| Formula | Symmetry | Method | B<sub>0</sub> [GPa] |
|---|---|---|---|
| WTi3N4 | P3m1 | PET-OMat-S (machine-learned potential) | 215 |